Q: What does DD-r2SCANH give for S-site As (site 6 of 8) in TiSn₃S₈ [P3m1] (on 1 of 24 sublattice sites)?
A: The calculated energy separation between the highest filled and lowest empty states is 0.000 eV.

Task: estimate the B3PW91 result for Cu2HgI4 [P-42m].
Answer: calculated energy separation between the highest filled and lowest empty states 1.702 eV

Q: What does hybrid DFT (HSE06) give for a neutral Al-on-Sb antisite (site 2 of 5) in Ga₂Al₅As₂Sb₅ [R3m] (42 atoms per supercell) (remark: doubtful: the moment doesn't fit the electron count, so bands are partly filled on this k-mesh)?
A: The calculated energy separation between the highest filled and lowest empty states is 0.000 eV, the net magnetic moment of the simulation cell (spin only) is 1 μ_B and the maximum site-projected spin moment is 0.126 μ_B.

Task: estimate the DFT (r2SCAN) result for Al substituting for Ge (site 8 of 11) in Sn3Ge11Si2 [P3m1] (1 in 33).
Answer: calculated energy separation between the highest filled and lowest empty states 0.000 eV

Q: What does HSE06+SOC give for In-site Cd in BaInCrF₆ [P3m1] (on 1 of 6 sublattice sites)?
A: The calculated energy separation between the highest filled and lowest empty states is 1.742 eV, the net magnetic moment of the simulation cell (spin only) is 19 μ_B, the maximum site-projected spin moment is 2.862 μ_B and the maximum on-site orbital magnetic moment (absolute value) is 0.043 μ_B.

Q: What does DFT (r2SCAN) give for the neutral O vacancy (site 1 of 2) in Na₅PuO₆ [C2/m] (36 atoms per supercell)?
A: The calculated energy separation between the highest filled and lowest empty states is 0.493 eV.

Q: What does N12 give for a neutral Ni-on-Nb antisite (site 2 of 2) in Nb₃Ni₅Sb₅ [C2] (26 atoms per supercell)?
A: The calculated energy separation between the highest filled and lowest empty states is 0.000 eV.

Task: estimate the AK13 result for the neutral Si vacancy (site 7 of 11) in SnSi₁₁ [Pm] (24 atoms per supercell).
Answer: calculated energy separation between the highest filled and lowest empty states 0.000 eV

Task: estimate the r2SCAN+D3(BJ) result for the neutral O vacancy (site 2 of 3) in LiSc₂RuO₆ [P2₁/c] (40 atoms per supercell) (remark: not the ground state).
Answer: calculated energy separation between the highest filled and lowest empty states 0.000 eV

Q: What does DFT (LDA) give for Ge-site Bi (site 2 of 8) in Ge₂Si [P1] (on 1 of 16 sublattice sites)?
A: The calculated energy separation between the highest filled and lowest empty states is 0.000 eV.

Q: What does B3LYP give for In₂Ga₄As₅Sb [Pm]?
A: The calculated energy separation between the highest filled and lowest empty states is 0.143 eV.

Task: estimate the TM result for the neutral U vacancy (site 1 of 2) in Ca₃UO₆ (tricalcium uranate) [R3̄] (40 atoms per supercell).
Answer: calculated energy separation between the highest filled and lowest empty states 1.094 eV